| Formula | System | Method | Remark | Result |
|---|---|---|---|---|
| decomposition of adsorbed Rh(acac)3 to adsorbed Rh(acac)2 and adsorbed acetylacetonate on the rhodium (211) surface precovered with 11.2 boron atoms per square nanometer | 1.78 nm² cell, acac: acetylacetonate | harmonic transition-state theory on r2SCAN+rVV10//rev-vdW-DF2 | the same calculation in rev-vdW-DF2 missed its lab check on clean surfaces' barriers; the energy of spin polarization is rev-vdW-DF2's; DFT didn't follow the whole path; the slab's lower magnetic state isn't used; may be too fast, as any rise to the separated fragments isn't counted | log10 of the reactive sticking coefficient at 300 °C 0.0 |
| Co(CO)4* dissociation to Co(CO)3* + CO* on Si-precovered CoSi(100) (Co/Si termination, 13.7 Si adatoms nm⁻²) | supercell area of 1.17 nm² | harmonic transition-state theory on optB88-vdW//rev-vdW-DF2 | the same calculation in rev-vdW-DF2 missed its lab check on clean surfaces' barriers; the saddle has no imaginary mode on a rigid slab; the surface itself rearranges; may be too fast, as any rise to the separated fragments isn't counted | log10 of the reactive sticking coefficient at 300 °C 0.0 |
| reaction MoH2Cp2* → MoHCp2* + H* on Mo(321) precovered with 1.8 (Cp) per nm² | supercell area of 1.67 nm² | harmonic transition-state theory on optB88-vdW//rev-vdW-DF2 | the same calculation in rev-vdW-DF2 missed its lab check on clean surfaces' barriers; any barrier to entering the layer is left out; may be too fast, as any rise to the separated fragments isn't counted | log10 γ (reaction probability per gas-phase collision with the surface, no blocking by the layer, 300 °C) 0.0 |
| reaction Cu(P(CH3)3)(acac)* → Cu(CH3C(O)CHC(CH2)O)(P(CH3)3)* + H* on Al-terminated θ-CuAl2(001) precovered with 16.4 H per nm² | 1.83 nm² cell, acac: acetylacetonate | harmonic transition-state theory on r2SCAN+rVV10//rev-vdW-DF2 | the same calculation in rev-vdW-DF2 missed its lab check on clean surfaces' barriers; the surface itself rearranges; the layer rearranges into a higher form than its reference, and a lower one may exist; may include a further rebuilding of the surface; a lower path, on which other bonds change too, may exist; may be too fast, as any rise to the separated fragments isn't counted | log10 γ (reaction probability per gas-phase collision with the surface, no blocking by the layer, 300 °C) -0.9 |
| the reaction Co(acac)2* → Co(CH3C(O)CHC(CH2)O)(acac)* + H* on Si-terminated CoSi2(111) precovered with 6.1 Co per nm² | 1.49 nm² cell, acac: acetylacetonate | harmonic transition-state theory on r2SCAN+rVV10//rev-vdW-DF2 | the same calculation in rev-vdW-DF2 missed its lab check on clean surfaces' barriers; may be too fast, as any rise to the separated fragments isn't counted; may be bound too weakly, as this method favours another spin | log10 of the reactive sticking coefficient at 300 °C 0.0 |
| splitting of surface-bound SiHCl3 into surface-bound SiCl3 and one hydrogen adatom on the Si termination of C54-TiSi2(111) precovered with CH3CH(CH3)O at an areal density of 4.4 nm⁻² | supercell area of 1.36 nm² | harmonic transition-state theory on r2SCAN+rVV10//rev-vdW-DF2 | the same calculation in rev-vdW-DF2 missed its lab check on clean surfaces' barriers; the layer has a lower arrangement that the search missed; the barrier may be too high, as the path starts above the reactants' lowest state; the surface itself rearranges; counts from the reactant's rearranged layer; the top may be too high, as its layer is in a higher form than the reactant's; the search may have missed a lower arrangement of the layer; the barrier may be too low, as DFT didn't follow the whole path; may be too fast, as any rise to the separated fragments isn't counted | log10 γ (reaction probability per gas-phase collision with the surface, no blocking by the layer, 300 °C) -15.8 |
| dissociation of adsorbed SiH3Cl into adsorbed SiH3 and Cl on the Br-covered, Si-terminated TaSi2(10-12) surface (7.9 Br nm⁻²) | supercell area of 1.53 nm² | harmonic transition-state theory on RPBE//rev-vdW-DF2 | the layer has a lower arrangement that the search missed; the surface itself rearranges; the layer rearranges into a higher form than its reference, and a lower one may exist; may include a further rebuilding of the surface | log10 γ (reaction probability per gas-phase collision with the surface, no blocking by the layer, 300 °C) -30.5 |
| CH3CH2I(ads) → C2H5(ads) + I(ads) on MeCp-covered Ru(0001) (1.9 MeCp/nm²) | supercell area of 1.59 nm² | harmonic transition-state theory on RPBE//rev-vdW-DF2 | any barrier to entering the layer is left out; further bonds break past the saddle | log10 γ (reaction probability per gas-phase collision with the surface, no blocking by the layer, 300 °C) -4.1 |